* Pb3HgSe4 [P4/mmm]: MS-B86bl near-Fermi-level density of states (DOS, window half-width ≈ 0.2 eV) 0.160 states/eV per atom